monoclinic HfO2 (space group P21/c), C on O's site, on the O site with 4 Hf neighbours at a mean 2.20 Å, net spin 1 μB at charge -1 and 0 μB at charge -2
functional: r2SCAN
remark: one charge is never the lowest (negative U); the host also self-traps holes; such barriers missed their lab check, and real ones can be far lower
Marcus hole-capture barrier, q = -2: 0.50 eV